O-deficient site (V_O) with added H close to the a-HfO₂/a-InGaZnO₄ interface, at a depth of 0.8 Å in amorphous InGaZnO₄ from interface 1 by r²SCAN (remark: one site in one model; a nearby site is lower; a lower state of another sort isn't counted; includes a wider rearrangement of the stack; a lower structure may be missing; the passivant doesn't stay bonded at the defect; not checked against measurements) => binding energy (positive if bound) relative to interstitial H 5.8 Å into the amorphous InGaZnO4 (Fermi level at the VBM of amorphous InGaZnO4) 0.15 eV, binding energy (positive if bound) relative to interstitial H 5.8 Å into the amorphous InGaZnO4 (Fermi level at mid-gap of amorphous InGaZnO4) 0.15 eV, binding energy (positive if bound) relative to interstitial H 5.8 Å into the amorphous InGaZnO4 (Fermi level at the CBM of amorphous InGaZnO4) 0.15 eV